DFT results

1. 1T-SnSSe, +2% biaxial strain in the (0001) plane: PBEsol+D3(BJ) strain energy per atom 6.884 meV per atom, mean in-plane stress σ∥ (positive = tensile) 2.393 GPa
2. beta-carborundum, +1.8% shear strain between [001] and [110]: Vashishta (force field) strain energy per atom 1.432 meV per atom, shear stress τ 2.462 GPa